First-principles data

| formula | space group | case | method | remark | result |
|---|---|---|---|---|---|
| an adatom of S on free-standing monolayer TiS3 | - | - | HSE06 hybrid DFT | depends on the cell's size; not checked against measurements | E_f (q = 0) vs. α-S 1.27 eV; formation energy of the neutral defect under Ti-rich conditions 2.76 eV; formation energy of the neutral defect under S-rich conditions 1.27 eV |
| Ru | Fm-3m | Cr on Ru's site at the coherent twin boundary on (111) | r2SCAN meta-GGA | this method missed its lab check; the reference site may not be converged | change in fault energy per 1% of sites, estimated for a dilute random solid solution -4.0 mJ/m² |
| NH2 on alpha-cristobalite SiO2(101) bearing 4.9 surface Si-CH3 groups per nm² | - | intact molecule, surface coverage 0.61 nm^-2 | ωB97M-V//r2SCAN+rVV10 | not checked against measurements | E_ads (negative for stable adsorption) -0.28 eV |
| reaction Ir(MeCp)(cod)* + O* → Ir(cod)* + cyclo[C(CH3)(O)CHCHCHCH]* on Ir(111) | - | cod: 1,5-cyclooctadiene | harmonic transition-state theory on optB88-vdW//rev-vdW-DF2 | the same calculation in rev-vdW-DF2 missed its lab check on barriers; the path may rise further; only an estimate, as no saddle converged | log₁₀(k_1/s⁻¹), forward step, per site with θ = 1 for each adsorbed reactant, T = 200 °C 6.9; log₁₀(k_1/s⁻¹), forward step, per site with θ = 1 for each adsorbed reactant, T = 300 °C 7.8; log₁₀(k_1/s⁻¹), forward step, per site with θ = 1 for each adsorbed reactant, T = 400 °C 8.4; log10 of the reverse rate coefficient in s⁻¹ per surface site at 300 °C, for unit coverages of the reacting species -11.5 |
| aqueous-phase reaction between Si(OH)2(NH2)(NHSiH3) and H2O forming SiH3(NH2) and Si(OH)3(NH2) | - | undissociated solutes at 1 mol L⁻¹ in pure water, no explicit solvent molecules | LC-ωPBE-D3(BJ)/SMD//B3LYP-D4 | checked against only a few measurements | change in Gibbs energy on reaction at 25 °C -34.6 kJ/mol |
| otherwise H-covered Si(001)-2×1, calculated in a cell of four dimers | - | reaction Cl* + H* → HCl(g) (recombinative desorption) at the two atoms of one dimer (Si-Cl and Si-H), 1.18 nm² cell | rev-vdW-DF2//r2SCAN+rVV10 | r2SCAN+rVV10 missed its lab check on barriers; no saddle was found | activation energy 2.82 eV |
| gas-phase reaction Si(CH2SiMe3)(NMe2)3 → Si(NMe2)3 + CH2SiMe3 | - | - | CCSD(T)//PBE0-D3(BJ) | - | enthalpy of bond dissociation at 298 K 388.8 kJ/mol |
| amorphous oxide with a metal composition of In:Ga:Zn = 1:3:2 | - | O atom (neighbours Ga at 1.90 Å (which has 3 O), Ga at 2.14 Å (5 O), In at 2.20 Å (5 O), In at 2.21 Å (5 O); 2.29 Å from the defect) at an O vacancy (charge +1; the missing O was bonded to 1 In, 1 Ga and 2 Zn; nearest metals Ga at 1.6 Å, Zn at 1.9 Å, Zn at 2.3 Å, In at 2.7 Å and Ga at 3.5 Å) | LAK on r2SCAN geometries | not checked against measurements; a learned potential made the glass; this form is never the stable one in HSE06 | ¹⁷O isotropic hfcc -48.7 MHz; smallest-magnitude principal value of the ¹⁷O hyperfine tensor -38.7 MHz; principal value of A(¹⁷O) with the second-largest magnitude -38.9 MHz; largest-magnitude principal component of the oxygen-17 hyperfine interaction -68.4 MHz |
| amorphous In-Ga-Zn oxide (In:Ga:Zn = 4:2:3) | - | O atom (bonded to 1 In, 1 Ga and 1 Zn at 1.83 to 2.21 Å) (the higher in coupling of 2 such), defect-free, quenched sample 3 | HSE06 on r2SCAN geometries | such values missed their lab check; a learned potential made the glass | ¹⁷O C_Q 6.00 MHz |
| H at the Σ7 (321)[-111] symmetric tilt grain boundary in bcc Mo | - | one solute atom per 0.93 nm² | r2SCAN meta-GGA | not checked against measurements | energy change on moving the solute from an interstitial site in bulk Mo to its most stable site on either fracture surface -1.48 eV |
| N on O's site in amorphous In-Ga-Zn oxide (In:Ga:Zn = 3:1:1) | - | at an O site originally bonded to In at 2.03 Å, In at 2.06 Å, In at 2.09 Å | HSE06 (relaxed in HSE06) | a learned potential made the glass; not checked against measurements, and a related check on crystals missed; one site in one model | effective Hubbard correlation energy U of the defect -0.15 eV |
| a-In-Ga-O (cation ratio In:Ga = 1:2) | - | Ga atom (bonded to 5 O; 3.93 Å from the defect) at interstitial H (charge +1; as a hydroxyl; nearest metals Ga at 2.5 Å, Ga at 2.6 Å, In at 2.7 Å, Ga at 2.7 Å and In at 2.9 Å) | LAK on r2SCAN geometries | such values missed their lab check; a learned potential made the glass; includes a lasting rearrangement of the glass | ⁷¹Ga quadrupolar coupling constant C_Q 18.7 MHz |